Calculations on Os on Si's site in Ni2Si (Pnma) with optB86b-vdW on r²SCAN geometries (remark: not checked against measurements) yield a solution energy of Os relative to bulk Os and bulk Si of 3.40 eV.
With r2SCAN, we obtain for a single Y atom inserted into an amorphous SiCN:H network with 21 at.% H (charge +1, Fermi level at mid-gap, mean over cells' lowest sites) (remark: not checked against measurements; the glass is a bond-switching model; the guest binds to a flaw of the glass in some cells; the glass settled further in some cells) a solution energy relative to bulk Y of -2.30 eV and an E_sol (ref. free Y atom) of -6.41 eV.
With RPBE on r²SCAN geometries, we obtain for Pd on N's site in V2N (P-31m) (the lowest of the inequivalent sites) (remark: not checked against measurements) an E_sol(Pd) vs. bulk Pd and N2 of 6.16 eV.
Calculations on the point defect Ge_C in cubic TiC (No. 225) (rich limits set by the pure elements or spontaneous vacancies, ignoring other compounds) with PBEsol on r²SCAN geometries (remark: not checked against measurements) yield a Ge impurity formation energy in the Ti-rich limit, referenced to bulk Ge of 2.69 eV and a Ge impurity formation energy in the C-rich limit, referenced to bulk Ge of 3.36 eV.
With r²SCAN+rVV10 on rescaled r²SCAN geometries, we obtain for the point defect I_i in cubic Pt (No. 225) (most stable site, I taken from I2 gas) (remark: not checked against measurements; run without spin, though r2SCAN would give the crystal moments; the small cell strains the interstitial, raising its energy) an energy of solution ΔE_sol (ZPE not included) of 7.47 eV and an energy of dissolution (r2SCAN ZPVE included) of 7.50 eV.
With rev-vdW-DF2 on r²SCAN+rVV10 geometries, we obtain for one Kr atom in amorphous HfAl2O5 (at one cell's lowest site, centred 0.84 Å from the nearest atom of the undisturbed glass, closest contact Kr to O 2.70 Å) (remark: not checked against measurements; a learned potential made the glass; bonds of the glass change) an incorporation energy relative to the isolated gas species (negative if bound) of 1.49 eV.
With PBEsol on r²SCAN geometries, we obtain for the point defect Na_Re in hexagonal Re (No. 194) (remark: not checked against measurements) a solution energy of Na relative to bulk Na of 4.25 eV.
With PBEsol on r²SCAN geometries, we obtain for the point defect Ca_Nb in hexagonal NbN (No. 187) (rich limits set by the pure elements or spontaneous vacancies, ignoring other compounds) (remark: not checked against measurements; a structure wasn't relaxed in its final electronic state) a Ca impurity formation energy in the Nb-rich limit, referenced to bulk Ca of 2.49 eV and a Ca impurity formation energy in the N-rich limit, referenced to bulk Ca of -0.18 eV.
With RPBE on rescaled r²SCAN geometries, we obtain for Cl trapped at a vacancy of B in hexagonal NbB2 (No. 191) (Cl next to 1 B, including the vacancy's formation, Cl taken from Cl2 gas, removed B referred to the pure element) (remark: not checked against measurements; the real crystal is probably full of vacancies, unlike this ideal one) an energy of solution ΔE_sol (ZPE not included) of 8.24 eV and an energy of dissolution (r2SCAN ZPVE included) of 8.28 eV.
Calculations on the point defect Mn_Nb in cubic Nb (No. 229) with r2SCAN (remark: not checked against measurements) yield a solution energy of Mn relative to bulk Mn of 0.13 eV.
Calculations on the point defect Cd_Ta in hexagonal TaN (No. 187) (rich limits set by the pure elements or spontaneous vacancies, ignoring other compounds) with r2SCAN (remark: not checked against measurements; a structure wasn't relaxed in its final electronic state) yield a Cd impurity formation energy in the Ta-rich limit, referenced to bulk Cd of 5.56 eV and a Cd impurity formation energy in the N-rich limit, referenced to bulk Cd of 2.90 eV.
With PBEsol on r²SCAN geometries, we obtain for an excess Ta atom in non-crystalline Si3N4 (charge +1, Fermi level at mid-gap, mean over cells' lowest sites) (remark: not checked against measurements; a learned potential made the glass; the guest binds to a flaw of the glass in some cells) a solution energy relative to bulk Ta of 1.09 eV and an E_sol (ref. free Ta atom) of -7.84 eV.